Crystal & Space group & Method & Electron effective mass m* [mₑ] \\
\hline
Ga2O6Sr3 & I4/mmm, tetragonal & MS-B86bl & 0.35 \\
Al4GeO8 & C2/m, monoclinic & r2SCAN+D3(BJ) & 0.43 \\
Cd7S4SeTe2 & Imm2, orthorhombic & r2SCAN & 0.12 \\
Ba2O5W & C2/c, monoclinic & HSE06 & 0.75 \\